Simulation summary

[HSE06 on r2SCAN geometries] amorphous InGaZnO4 cooled from the melt at 3 K/ps, O atom (neighbours Ga at 1.87 Å (which has 4 O), Zn at 2.12 Å (5 O), In at 2.19 Å (5 O), In at 2.33 Å (5 O); 2.49 Å from the defect) at interstitial H (charge -1; as H on metal; nearest metals In at 1.9 Å, In at 2.0 Å, Ga at 2.7 Å, Ga at 2.8 Å and Zn at 3.0 Å) (remark: such values missed their lab check; a learned potential made the glass; usually not the lowest form at this charge; the sign means little, as η is near 1): electric quadrupole coupling constant C_Q of the O-17 nucleus = 3.34 MHz, asymmetry parameter of the nuclear quadrupole interaction = 0.91
[HISS] β-Si3N4 [P6_3/m], antimony on the silicon site (SbSi), net spin 0 μB at charge -1 and 1 μB at charge -2 (remark: it has rearranged away from the named sites; such values missed their lab check): vertical optical ionization energy, electron to the conduction band, initial charge state -2 = 2.15 eV, vertical emission energy for radiative hole capture at charge state -2 = 4.47 eV
[r2SCAN + Boltzmann transport with electron-phonon scattering] Ag3O (silver oxide) [P-31m] (remark: this method missed its lab check on Hall coefficients for a constant mean free path; it has a gap, or nearly one, in some functional, so may be no metal): ordinary low-field Hall coefficient RH for B ∥ a at 295 K (negative for electrons) = -43.4 ×10⁻¹⁰ m³/C, ordinary weak-field Hall coefficient at 295 K with the field along the c axis (negative for electron-like carriers) = -1.99 ×10⁻¹⁰ m³/C, ordinary ⟨RH⟩ (295 K, B → 0, orientation average) = -29.6 ×10⁻¹⁰ m³/C, μ_Hall (295 K, e-ph scattering only, from direction-averaged quantities) = 52 cm² V⁻¹ s⁻¹
[ωB97M-V/SMD//B3LYP-D4] aqueous cleavage of the Al-O bond of Al(OH)2(H2O)-OSi(OH)3 (a cluster model of a silicate of Al) by two HF, 3 further explicit waters, etchant at 1 mol/L, its parts already together, a path on which the metal first binds the new group (remark: this method missed its lab check; includes the metal's uptake of water; the metal may hold too few waters; forms with a further bridge, which can be much lower, were left out): electronic energy of the third intermediate relative to the separated reactants (with the bond whole and a new group other than water on the metal) = -152.3 kJ/mol, electronic energy change from the isolated reactants to the fourth TS (cleavage of the aluminum–oxygen bond) = -146.0 kJ/mol, relative electronic energy of the product complex (separated reactants set to zero) = -161.2 kJ/mol